DFT results

Within LAK on r2SCAN geometries, an O atom (bonded to 2 In and 1 Ga; 3.44 Å from the defect) at interstitial H (charge +1; as a hydroxyl; nearest metals Zn at 2.4 Å, In at 2.6 Å, In at 2.7 Å, In at 2.8 Å and In at 3.4 Å) in amorphous multicomponent oxide with In, Ga and Zn cations in a mole ratio of 3:1:1 (remark: such values missed their lab check; a learned potential made the glass) is found to have a NQCC C_Q for ¹⁷O of 4.26 MHz.